Calculated properties

monoclinic Ag3Zn3Sn2 (Pm) was studied in MACE-MPA-0 (machine-learned potential), where its K0 equals 52 GPa.
Within MS2, trigonal PbSnBi2 (P3m1) (biaxially strained by +1.5% in the (0001) plane) is found to have a calculated electronic band gap of 0.0 eV.